DFT results

Compound	Case	Functional	Remark	Initial-state ΔBE(Zn 1s) vs. the Zn mean in the defect-free film [eV]	Zn 1s binding energy shift in the initial-state approximation, relative to the same atom without the defect [eV]
low-density amorphous InGaZnO4 (4.75 g/cm³)	Zn atom (bonded to 3 O; to 4 O without the defect; 2.45 Å from the defect) at an O vacancy holding two H (charge +2; as one H on metal and a hydroxyl; the missing O was bonded to 1 Ga and 2 Zn; nearest metals Ga at 1.8 Å, Zn at 2.5 Å, Zn at 2.8 Å, In at 3.1 Å and Ga at 3.7 Å)	r2SCAN meta-GGA	not checked against measurements; a learned potential made the glass; without the cell's charged background, about 0.2 eV higher per unit of positive charge; with the core hole its sign may differ	0.94	1.10